[VASP (PBEsol, Makov-Payne)] 3-fold coordinated V_O with neighboring Sc and Sr in HfO2 for Δμ(O) = −1 eV: first-electron trap depth = 0.340 eV, ionic relaxation energy for the first excess electron = 1.01 eV, binding energy = 2.80 eV